{"formula": "CrCsS2(11-20) surface", "sg": "No. 166", "case": "5.5 Å thick", "xc": "DFT-HSE06", "remark": "doubtful: the run may have ended in a false, metastable or unconverged electronic or spin state", "theoretical band gap [eV]": 1.22}
{"formula": "AlB3P4", "sg": "No. 215", "xc": "DFT-r2SCAN", "maximum zone-centre vibrational frequency of the computational cell [cm⁻¹]": 706.4, "excess enthalpy over a mechanical mixture of F-43m AlP and F-43m BP [meV atom⁻¹]": 271.7}
{"formula": "Mg2BaSb2(10-11) surface", "sg": "No. 164", "case": "14.9 Å thick", "xc": "DFT (LDA)", "remark": "doubtful: it includes the strain energy of another functional's geometry", "E_surf [J/m^2]": 0.83}
{"formula": "SiS2", "sg": "No. 137", "case": "2D sheet, layer count 3", "xc": "r2SCAN+D3(BJ)", "average nearest-neighbor distance [Å]": 2.145, "distance between the outermost atomic planes [Å]": 13.77, "average spacing between adjacent layers [Å]": 5.547}
{"formula": "Al2O3", "case": "(100) surface slab, approx. thickness 12 Å, Sc instead of the outermost Al", "xc": "DFT-PBE", "EA [eV]": 2.16}
{"formula": "HgSiN2", "sg": "R3m", "xc": "DFT-PBE", "remark": "doubtful: the average over energy may be far from the value at the Fermi level itself, and can even change the other way", "near-Fermi-level density of states (DOS, window half-width ≈ 0.4 eV) [states/eV per atom]": 0.095}
{"formula": "ordered BiSbS1.5Te1.5", "sg": "No. 12", "case": "2D sheet, 1L", "xc": "revTPSS", "EA [eV]": 4.70}
{"formula": "MoSSe", "sg": "No. 187", "case": "P dopant on a Se site, 1 in every 8 substituted", "xc": "HSE03", "theoretical energy separation between the highest filled and lowest empty states [eV]": 0.000}